Simulation summary

amorphous-phase InGaZnO4, Zn atom (neighbours O at 1.87, 1.90, 1.96 and 2.32 Å; nearest metal Ga at 3.08 Å; 3.24 Å from the defect) at an O vacancy holding one H (charge 0; as H on metal; the missing O was bonded to 1 In, 1 Ga and 1 Zn; nearest metals Ga at 1.8 Å, Zn at 2.1 Å, In at 2.5 Å, Zn at 2.7 Å and Zn at 3.2 Å)
functional: LAK on r2SCAN geometries
remark: not checked against measurements; a learned potential made the glass; it may ionize in a larger cell; the isotropic part lacks core polarization; this form is never the stable one in HSE06
isotropic HFCC of ⁶⁷Zn: 26.6 MHz
⁶⁷Zn hyperfine principal value (smallest in magnitude): 25.3 MHz
principal ⁶⁷Zn hyperfine coupling constant of intermediate magnitude: 26.0 MHz
zinc-67 principal hyperfine parameter A of largest magnitude: 28.6 MHz

amorphous Ga-Zn oxide (Ga:Zn = 1:2), Zn atom (neighbours O at 1.87, 1.93 and 1.94 Å; nearest metal Ga at 2.79 Å; 1.6 Å from the defect) at an O vacancy (charge +1; the missing O was bonded to 1 Ga and 2 Zn; nearest metals Zn at 1.6 Å, Ga at 1.8 Å, Zn at 2.4 Å, Ga at 3.2 Å and Zn at 3.4 Å)
functional: LAK on r2SCAN geometries
remark: not checked against measurements; a learned potential made the glass; the isotropic part lacks core polarization; this form is never the stable one in HSE06
isotropic HFCC of ⁶⁷Zn: 92.0 MHz
⁶⁷Zn hyperfine principal value (smallest in magnitude): 79.0 MHz
principal ⁶⁷Zn hyperfine coupling constant of intermediate magnitude: 83.0 MHz
zinc-67 principal hyperfine parameter A of largest magnitude: 113 MHz

amorphous GaZnO_x (Ga/Zn = 1/1), Zn atom (neighbours O at 1.93, 1.95, 1.98 and 2.11 Å; H at 2.21 Å; nearest metal Ga at 2.98 Å; 2.21 Å from the defect) at interstitial H (charge 0; as H on metal; nearest metals Zn at 1.8 Å, Zn at 1.9 Å, Zn at 2.2 Å, Zn at 2.6 Å and Zn at 2.8 Å)
functional: LAK on r2SCAN geometries
remark: a learned potential made the glass; the structure isn't a minimum in HSE06; the isotropic part lacks core polarization; this form is never the stable one in HSE06
isotropic HFCC of ⁶⁷Zn: -15.5 MHz
⁶⁷Zn hyperfine principal value (smallest in magnitude): -12.4 MHz
principal ⁶⁷Zn hyperfine coupling constant of intermediate magnitude: -16.1 MHz
zinc-67 principal hyperfine parameter A of largest magnitude: -18.0 MHz

amorphous Ga-Zn oxide (Ga:Zn = 1:5), Zn atom (neighbours O at 1.91, 1.98 and 2.05 Å; nearest metal Zn at 2.81 Å; 2.03 Å from the defect) with the most spin in its sphere at an O vacancy holding one H (charge 0; as H on metal; the missing O was bonded to 5 Zn; nearest metals Zn at 2.0 Å, Zn at 2.2 Å, Zn at 2.2 Å, Zn at 2.4 Å and Zn at 2.4 Å)
functional: LAK on r2SCAN geometries
remark: not checked against measurements; a learned potential made the glass; it may ionize in a larger cell; the isotropic part lacks core polarization; this form is never the stable one in HSE06
isotropic HFCC of ⁶⁷Zn: 342 MHz
⁶⁷Zn hyperfine principal value (smallest in magnitude): 329 MHz
principal ⁶⁷Zn hyperfine coupling constant of intermediate magnitude: 333 MHz
zinc-67 principal hyperfine parameter A of largest magnitude: 363 MHz

amorphous In-Ga-Zn oxide (In:Ga:Zn = 1:3:6), Zn atom (neighbours O at 1.88, 1.93 and 2.00 Å; nearest metal Zn at 2.63 Å; 1.56 Å from the defect) at an O vacancy holding one H (charge 0; as H on metal; the missing O was bonded to 1 Ga and 3 Zn; nearest metals Zn at 1.6 Å, Zn at 1.7 Å, Zn at 1.8 Å, Zn at 3.5 Å and Zn at 3.5 Å)
functional: HSE06 on r2SCAN geometries
remark: not checked against measurements; a learned potential made the glass; the isotropic part lacks core polarization; this form is never the stable one in HSE06
isotropic HFCC of ⁶⁷Zn: 65.2 MHz
⁶⁷Zn hyperfine principal value (smallest in magnitude): 52.6 MHz
principal ⁶⁷Zn hyperfine coupling constant of intermediate magnitude: 60.6 MHz
zinc-67 principal hyperfine parameter A of largest magnitude: 82.3 MHz

amorphous In-Ga-Zn oxide (In:Ga:Zn = 1:1:2), Zn atom (neighbours O at 1.88, 1.91 and 1.97 Å; nearest metal Ga at 2.88 Å; 2.0 Å from the defect) at an O vacancy (charge +1; the missing O was bonded to 1 Ga and 3 Zn; nearest metals Ga at 1.6 Å, Zn at 2.0 Å, Zn at 2.1 Å, Zn at 2.3 Å and Zn at 3.3 Å)
functional: DFT-r2SCAN
remark: not checked against measurements; a learned potential made the glass; the isotropic part lacks core polarization; this form is never the stable one in HSE06
isotropic HFCC of ⁶⁷Zn: 20.1 MHz
⁶⁷Zn hyperfine principal value (smallest in magnitude): 12.5 MHz
principal ⁶⁷Zn hyperfine coupling constant of intermediate magnitude: 17.9 MHz
zinc-67 principal hyperfine parameter A of largest magnitude: 30.0 MHz

amorphous In-Ga-Zn oxide (In:Ga:Zn = 1:3:2), Zn atom (neighbours O at 2.00, 2.06, 2.13 and 2.17 Å; H at 1.85 Å; nearest metal Ga at 3.01 Å; 1.85 Å from the defect) at interstitial H (charge 0; as H on metal; nearest metals Zn at 1.9 Å, Zn at 2.5 Å, Ga at 2.5 Å, Zn at 2.7 Å and Ga at 3.0 Å)
functional: LAK on r2SCAN geometries
remark: a learned potential made the glass; the structure isn't a minimum in HSE06; the isotropic part lacks core polarization; this form is never the stable one in HSE06
isotropic HFCC of ⁶⁷Zn: -21.4 MHz
⁶⁷Zn hyperfine principal value (smallest in magnitude): -4.5 MHz
principal ⁶⁷Zn hyperfine coupling constant of intermediate magnitude: -26.8 MHz
zinc-67 principal hyperfine parameter A of largest magnitude: -32.9 MHz

amorphous In-Ga-Zn-O (In:Ga:Zn = 5:1:6), Zn atom (neighbours O at 1.89, 1.96 and 2.06 Å; H at 1.63 Å; nearest metal Zn at 2.79 Å; 1.63 Å from the defect) at interstitial H (charge 0; as H on metal; nearest metals Zn at 1.6 Å, Zn at 1.8 Å, Zn at 2.4 Å, Zn at 3.2 Å and Zn at 3.3 Å)
functional: HSE06 on r2SCAN geometries
remark: a learned potential made the glass; the structure isn't a minimum in HSE06; the isotropic part lacks core polarization; this form is never the stable one in HSE06
isotropic HFCC of ⁶⁷Zn: 34.9 MHz
⁶⁷Zn hyperfine principal value (smallest in magnitude): 25.7 MHz
principal ⁶⁷Zn hyperfine coupling constant of intermediate magnitude: 28.8 MHz
zinc-67 principal hyperfine parameter A of largest magnitude: 50.2 MHz